DFT results

Compound	Case	Functional	Remark	Result
gas-phase dissociative ionization e⁻ + HCOOMe → CH2OCHO⁺ + H + 2 e⁻	parent molecule: methyl formate	B2GP-PLYP-D3(BJ)//ωB97X-D3(BJ)	this method's mean absolute error is over its lab check's limit	minimum energy thermochemically required for the reaction at 0 K 11.91 eV
gas-phase protolysis WH2Cp2 + HI → WH2CpI + CpH	-	r²SCAN-D4//ωB97X-D3(BJ)	the same calculation in ωB97M-V missed its lab check on activation energies; the saddle lies below the separated products	enthalpic barrier at 298 K from infinitely separated reactants along the singlet reaction path 68.2 kJ/mol
product complex of the gas-phase ligand exchange Rh(CH2CHCH2)(CO)2 + SiH3N(CH3)2 → Rh(N(CH3)2)(CO)2 + SiH3CH2CHCH2	singlet	ωB97X-D3(BJ)	-	distance between the Si and C atoms that become bonded in the reaction 1.91 Å; Si–C Mayer BO (bond made in the reaction) 0.97
clean Ru(0001)	(cyclopentadienyl)tris(dimethylamido)hafnium adsorbed on a full inhibitor layer of 1,2,4-triazole (bound by triazole → C2H3N3*; 3.8 per nm²), less one molecule per cell,, 1.57 nm² cell	r²SCAN+rVV10	-	shortest adsorbate–surface H–Ru distance (H of the adsorbate, Ru of the surface) 2.94 Å; vertical position of the precursor's Hf atom relative to the topmost non-hydrogen atom of the unperturbed layer, positive above 2.9 Å; net Bader charge of the adsorbed molecule -0.03 e
hydrogenated amorphous SiCN with 39 atomic percent hydrogen (simulated as Si36N22C28H54)	reaction Si-CH3 + H2S → Si-SH + CH4 of one molecule with one Si-CH3 bond, at one 1.85 Å bond picked as typical, with the attacked Si bonded to 1 H, 2 N and 1 C, and the leaving C to 3 H and 1 Si at angles of 110°, 111° and 111° to the bond, with the molecule beside it, before it reacts	r²SCAN+rVV10	the glass is a bond-switching model	Bader charge on the attacked Si atom 2.93 e; AIM charge on the departing carbon atom -0.76 e; Bader charge on the S atom of the molecule 0.02 e; Bader effective charge of the H atom that undergoes transfer 0.00 e
zinc- and vanadium-codoped wurtzite AlN, with 8.33% and 4.17% of cation sites occupied, respectively	stress-free, one quasi-random Al42Zn4V2N48 cell	r²SCAN+rVV10	-	cell volume normalised by the number of cation sites 21.05 Å^3; c/a 1.603; ū (cell-averaged internal parameter) 0.3814
α-cristobalite SiO2(101) with a single-silanol surface concentration of 4.9 × 10¹⁴ cm⁻²	reaction O-TaCl4* + H → O-TaCl3* + HCl (ligand's removal by a hydrogen atom; following O-H* + TaCl5 → O-TaCl4* + HCl; the grafted Ta is bonded to one O and one OH of the surface), 1.63 nm² cell	RPBE//r²SCAN+rVV10	not checked against measurements	ΔE‡ relative to the adsorbed reactants 0.11 eV; ETS relative to the separated reactants 0.15 eV; backward activation energy from the adsorbed product complex 0.77 eV; overall ΔE‡ including the desorption step (greatest rise from any state to any that follows it) 0.15 eV
wurtzite Al0.75Sc0.25N doped with 8.33% Y on the cation sites	(0001) film at 0% biaxial strain, one quasi-random Al32Sc12Y4N48 cell	DFT-LDA	not checked against measurements	lattice constant a 3.266 Å; c-axis lattice parameter 4.962 Å
H interstitial in amorphous In-Zn-O (In:Zn = 1:1)	162-atom sample no. 3	HISS	a learned potential made the glass; the activation energy is too high, to judge by measurements	long-range migration enthalpy Em from the ground-state site, q = +1 1.35 eV
isolated neutral Pt–Hg atom pair	lowest electronic state found, spin-unrestricted	scalar-relativistic r²SCAN	-	S² expectation value at an internuclear distance of 1.6 Å 0.00; S² expectation value at an internuclear distance of 1.8 Å 0.00; S² expectation value at an internuclear distance of 2 Å 0.00; S² expectation value at an internuclear distance of 2.2 Å 0.28; S² expectation value at an internuclear distance of 2.4 Å 0.56
F_O in a-InGaZnO4	at an O site originally bonded to Ga at 1.86 Å, Ga at 1.90 Å, Zn at 2.06 Å, In at 2.29 Å, Fermi level at the conduction band minimum, against ½F2 and ½O2	hybrid DFT (HSE06)	a learned potential made the glass; not checked against measurements; one site in one model	E_form, charge state +1 -0.40 eV
reaction ClOF(g) + e⁻ → ClF⁺(g) + O(g) + 2e⁻	-	ωB97M-V//ωB97X-D3(BJ)	not checked against measurements	minimum energy thermochemically required for the reaction at 0 K 14.18 eV